Simulation summary

[Ce(NO3)(H2O)7]²⁺ dissolved in water, capped square antiprismatic, doublet, ligand bound by 2 O; ligand, in any protonation state: nitrate
functional: ωB97M-V/SMD//B3LYP-D4 with no outer waters
minimum ligand O–Ce bond order (Wiberg): 0.25
max. Wiberg bond order Ce···O (ligand): 0.26
smallest Ce–O(water) Wiberg bond index (WBI): 0.29
WBI_max(Ce–OH₂): 0.32